Simulation summary

* oxygen vacancy (V_O) in the vicinity of the GeO$_{2}$/Ge(001) interface, 0.6 Å into the amorphous GeO2 from interface 1, total charge 0, reaction: Ge-Ge + HF → Ge-F + H-Ge: HSE (remark: one path at one site in one model; the bonds that change differ from those named; may include a change elsewhere in the stack; not checked against measurements) energy of the initial state relative to the neutral site alone and HF in the gas -0.16 eV, energy of the transition state relative to the neutral site alone and HF in the gas 0.84 eV
* missing O atom near the interface of amorphous SiO$_{2}$ with amorphous InGaZnO$_{4}$, atomistic model 2, 5.4 Å into the amorphous SiO2 from interface 1, total charge 0, reaction: Si-Si + HF → Si-F + H-Si: RPBE (remark: one path at one site in one model; not checked against measurements) energy of the initial state relative to the neutral site alone and HF in the gas -0.06 eV, energy of the transition state relative to the neutral site alone and HF in the gas 1.81 eV, energy of the final state relative to the neutral site alone and HF in the gas -0.46 eV
* O vacancy near the interface of HfO$_{2}$/SiO$_{2}$ on the (001) surface of Si, 0.3 Å into the Si from interface 1, the upper (001) face of Si against SiO2, total charge 0, reaction: Si-Si + HF → Si-F + H-Si: RPBE (remark: one path at one site in one model; not checked against measurements) energy of the initial state relative to the neutral site alone and HF in the gas 0.82 eV, energy of the transition state relative to the neutral site alone and HF in the gas 1.90 eV, energy of the final state relative to the neutral site alone and HF in the gas 0.34 eV
* regular Al-O bond near the interface of Al2O3 on Al0.25Ga0.75N(0001), 1.6 Å into the amorphous Al2O3 from interface 1, the Ga face, (0001), of Al0.25Ga0.75N against Al2O3, total charge 0, reaction: among the atoms of Al-O + HF, a step that breaks O-Al, Al-F, O-H and Al-F and forms O-H, O-Al, Al-F and Al-F: r²SCAN (remark: one path at one site in one model; not checked against measurements) energy of the initial state relative to the neutral site alone and HF in the gas -1.08 eV, energy of the final state relative to the neutral site alone and HF in the gas 1.09 eV
* a regular Al-O bond near the interface of amorphous Al2O3 on amorphous In3GaZn2O8, 0.0 Å into the amorphous Al2O3 from interface 1, total charge 0, reaction: among the atoms of Al-O + HF, a step that breaks Zn-O, Zn-O, O-H, O-Al and Al-O and forms Ga-O, Zn-O, Zn-O, Zn-O, O-H and Al-O: r2SCAN+rVV10 (remark: one path at one site in one model; may include a change elsewhere in the stack; not checked against measurements) energy of the initial state relative to the neutral site alone and HF in the gas -0.50 eV, energy of the final state relative to the neutral site alone and HF in the gas -0.69 eV
* oxygen vacancy (V_O) in the vicinity of the SiO$_{2}$/Si(001) interface, 0.0 Å into the Si from interface 1, total charge 0, reaction: Si-Si + HF → Si-F + H-Si: HSE (remark: one path at one site in one model; an end point may not be fully relaxed; the reactants have a lower arrangement; not checked against measurements) energy of the initial state relative to the neutral site alone and HF in the gas 0.12 eV